Calculated properties

Calculations on Be on B's site next to a vacancy of As in cubic BAs (F-43m) (charge 0, atom: Be with 3 As at 2.18 Å, part of the defect) with r2SCAN ΔSCF (remark: such values missed their lab check, which had only other elements; one k-point can split like atoms by about 0.3 eV; functionals differ on Be's initial-state shifts) yield a Be 1s BE shift due to initial-state effects, relative to the Be-on-B defect at q = -1 of 1.83 eV and a final-state screening term in ΔE_B(Be 1s) relative to Be_B(q = -1) of -0.13 eV.